First-principles data

Formula & Symmetry & System & Theory & Remark & Specific surface energy [J/m^2] \\
\hline
InGe2Sb & I-42d & (114) surface & r2SCAN+rVV10 & - & 0.72 \\
(001) Cs1 Cu3 Lu2 Se5 surface & #63 & - & r2SCAN & - & 0.35 \\
(331) Al1 Co1 Fe1 Ti1 surface & #216 & NSP calculation & r2SCAN & may be polar & 3.27 \\
Sm2(SeO3)3 & P-1 & (100) surface & r2SCAN & - & 0.34 \\
(001) Ga1 Na1 P1 surface & #12 & - & r2SCAN+rVV10 & - & 0.36 \\
(010) Hf2 Ni3 Rh3 surface & #47 & - & r2SCAN & - & 2.47 \\
FeCo3 & Pm-3m & (100) surface & r2SCAN & - & 2.52 \\
(11-23) Cu3 Mg2 Rh1 surface & #166 & - & r2SCAN+rVV10 & - & 1.70 \\